r²SCAN+rVV10 with HSE06 band edges gives 1L-molybdenum sulfide selenide/1L-Mo0.75W0.25Se2 (remark: this method failed a lab check: barrier for holes) a valence band offset ΔEv (positive if lower in MoSeS) of 0.794 eV.
r²SCAN+rVV10 with HSE06 band edges predicts that the P6_3/mmc hafnium(10-10)/R-3m barium hexafluorogermanate (01-12) interface (remark: this method failed a lab check: a barrier's change between two metals on one substrate) has an Ec − EF at the interface of 1.28 eV and an EF − Ev at the interface of 7.28 eV.
r²SCAN+rVV10 gives I4/mcm V5Si3(110) on P-4m2 AlInP2(100) [zincblende (110)] a shortest nearest-neighbour distance across the interface of 2.35 Å and an interfacial dipole energy of -0.280 eV.
r²SCAN+rVV10 predicts that chromium(110)/potassium bromide (001) (remark: this method failed a lab check: a work of adhesion's change between two substrates) has a reversible work per unit area to separate the interface into two free surfaces of 0.470 J m-2, a work of adhesion (lesser of the work of separation and twice the metal surface energy) of 0.475 J m-2 and a Young–Dupré contact angle of 148 °.
r²SCAN+rVV10 gives I4_1/amd tin(110) on a Fm-3m Co2MnSi(211) substrate a work per unit area to separate the interface into two free surfaces of 2.61 J m-2, a shortest nearest-neighbour distance across the interface of 2.55 Å and a Φ(Sn) − Φ(Co2MnSi) of 0.251 eV.
r²SCAN+rVV10 gives C2/m indium disilicate (110) on a P-3m1 magnesium bromide (0001) substrate a work per unit area to separate the interface into two free surfaces of 0.295 J m-2, a shortest nearest-neighbour distance across the interface of 3.06 Å and an interfacial dipole energy of 0.621 eV.
r²SCAN+rVV10 with HSE06 band edges gives the I-43d Sc4C3(110)/F-43m indium phosphide (110) interface a valence band offset ΔEv (positive if lower in InP) of 1.76 eV and a conduction band offset ΔEc (positive if lower in InP) of 1.35 eV.
r²SCAN+rVV10 with HSE06 band edges predicts that the Fm-3m gold(100)/C2/m bismuth disulfide (10-1) interface (remark: this method failed a lab check: a barrier's change between two metals on one substrate) has an EF − Ev at the interface of 0.725 eV.
r²SCAN+rVV10 with HSE06 band edges predicts that F-43m BeSe(110) on P63/mmc MoSe2(0001) has a valence band offset ΔEv (positive if lower in MoSe2) of -1.09 eV and a conduction band offset ΔEc (positive if lower in MoSe2) of 0.846 eV.
r²SCAN+rVV10 predicts that P-3m1 Zr5Te6(11-20) on Pnma Ni2Si(100) has a work per unit area to separate the interface into two free surfaces of 2.72 J m-2, a shortest nearest-neighbour distance across the interface of 2.45 Å and a Φ(Zr5Te6) − Φ(Ni2Si) of -0.780 eV.
r²SCAN+rVV10 gives Pm-3m Ti3AlN(100) on a Fm-3m copper(100) substrate, coincidence cell 3 a work per unit area to separate the interface into two free surfaces of 3.24 J m-2, a shortest nearest-neighbour distance across the interface of 2.41 Å and a Φ(Ti3AlN) − Φ(Cu) of -0.366 eV.
r²SCAN+rVV10 predicts that Fm-3m platinum(111) on a Fd-3m LaMg2(111) substrate, coincidence cell 2 has a work per unit area to separate the interface into two free surfaces of 4.45 J m-2, a shortest nearest-neighbour distance across the interface of 2.60 Å and a Φ(Pt) − Φ(LaMg2) of 2.67 eV.
r²SCAN+rVV10 with HSE06 band edges gives Fm-3m InTe(110) on P63/mmc BaAgP(10-12), fit 4 (remark: this method failed a lab check: a barrier's change between two metals on one substrate) an Ec − EF at the interface of 0.698 eV and an EF − Ev at the interface of 0.0366 eV.
r²SCAN+rVV10 predicts that Fm-3m gold(100) on a F-43m zinc telluride (100) substrate, coincidence cell 2 (remark: this method failed a lab check: work of separation) has a work per unit area to separate the interface into two free surfaces of 0.993 J m-2.
r²SCAN+rVV10 with HSE06 band edges predicts that the P-4m2 AlInP2(100) [zincblende (110)]/Pbam calcium orthostannate (101) interface has a valence band offset ΔEv (positive if lower in Ca2SnO4) of 2.40 eV and a conduction band offset ΔEc (positive if lower in Ca2SnO4) of 0.109 eV.
r²SCAN+rVV10 gives F-43m zinc sulfide (110) on a Fd-3m lanthanum hafnate (110) substrate a work per unit area to separate the interface into two free surfaces of 0.781 J m-2, a shortest nearest-neighbour distance across the interface of 1.97 Å and an interfacial dipole energy of 1.51 eV.
r²SCAN+rVV10 predicts that nickel(111)/lithium gallate (010) (remark: this method failed a lab check: a work of adhesion's change between two substrates) has a reversible work per unit area to separate the interface into two free surfaces of 1.60 J m-2, a work of adhesion (lesser of the work of separation and twice the metal surface energy) of 1.60 J m-2 and a Young–Dupré contact angle of 111 °.
r²SCAN predicts that zinc selenide (110) with a hafnium diboride overlayer has a γ_int of 1.04 J m-2.
r²SCAN gives HfPd on amorphous HfO2 (remark: a learned potential made the glass) a workfunction of the detached gate metal of 3.70 eV and a work of separation W_sep without relaxation of 2.97 J m-2.
r²SCAN+rVV10 predicts that Fm-3m TaC(100) on R-3c AlF3(01-12) (remark: this method failed a lab check: work of separation) has a work per unit area to separate the interface into two free surfaces of 0.423 J m-2.
r²SCAN+rVV10 with HSE06 band edges predicts that R-3m RbHoO2(10-11) on Fm-3m CaO(100) (remark: 4f levels left out) has a valence band offset ΔEv (positive if lower in CaO) of -0.894 eV and a conduction band offset ΔEc (positive if lower in CaO) of -1.14 eV.
HSE06 with spin–orbit coupling gives Al0.4375Ga0.5625As/AlAs on In0.375Al0.625As(001) a conduction band offset ΔEc (positive if lower in Al0.4375Ga0.5625As) of -0.0935 eV, a valence band offset ΔEv (positive if lower in AlAs) of 0.343 eV, a computed Eg(Al0.4375Ga0.5625As) of 1.49 eV and a computed Eg(AlAs) of 1.74 eV.
r²SCAN+rVV10 with HSE06 band edges gives Fm-3m Mg2Si(111) on Pna21 BeSiN2(010) a valence band offset ΔEv (positive if lower in BeSiN2) of 2.50 eV and a conduction band offset ΔEc (positive if lower in BeSiN2) of -3.47 eV.
r²SCAN+rVV10 predicts that P6_3mc indium nitride (11-20) on a R3m molybdenum disulfide (0001) substrate has a work per unit area to separate the interface into two free surfaces of 0.473 J m-2, a shortest nearest-neighbour distance across the interface of 2.87 Å and an interfacial dipole energy of 0.278 eV.
r²SCAN+rVV10 predicts that zinc(0001)/vanadium carbide (001) has a reversible work per unit area to separate the interface into two free surfaces of 1.18 J m-2, a work of adhesion (lesser of the work of separation and twice the metal surface energy) of 1.15 J m-2, a Young–Dupré contact angle of 0 ° and a vertical distance across the interface of 2.46 Å.
r²SCAN+rVV10 gives Fm-3m platinum(100) on a Pm-3m LaZn(100) substrate a work per unit area to separate the interface into two free surfaces of 4.82 J m-2, a shortest nearest-neighbour distance across the interface of 2.44 Å and a Φ(Pt) − Φ(LaZn) of 1.72 eV.
derived from HSE06 and from an estimate of the branch point (r²SCAN) predicts that Zn4Se3S in R3m, No. 160 has an EBP − E_CBM (shifted) of -0.971 eV.
r²SCAN+rVV10 with HSE06 band edges predicts that R-3 ZnSnF6(01-12) on P63/mmc AgCoO2(0001) has a valence band offset ΔEv (positive if lower in AgCoO2) of -4.55 eV and a conduction band offset ΔEc (positive if lower in AgCoO2) of -1.02 eV.
r²SCAN gives an amorphous SiO2/HfO2 gate stack with 75% Yb–25% La oxide dipole layer (remark: a learned potential made the glass) a shift in threshold voltage of -0.510 V, an added thickness of 2.58 Å and a formation energy per cation from the crystalline oxide of -0.014 eV.
r²SCAN predicts that beryllium telluride (001) with a PdIn overlayer has a γ_int of 0.818 J m-2.
a dielectric-dependent hybrid with spin–orbit coupling predicts that PbZrO3/PbHfO3 on Ca0.5Pb0.5HfO3(001) has a valence band offset ΔEv (positive if lower in PbHfO3) of 0.000539 eV, a computed Eg(PbZrO3) of 3.40 eV and a computed Eg(PbHfO3) of 3.47 eV.
r²SCAN+rVV10 with HSE06 band edges predicts that the Fm-3m rubidium telluride (111)/Pnma SrGd2O4(100) interface (remark: 4f levels left out) has a valence band offset ΔEv (positive if lower in SrGd2O4) of 1.29 eV and a conduction band offset ΔEc (positive if lower in SrGd2O4) of -1.28 eV.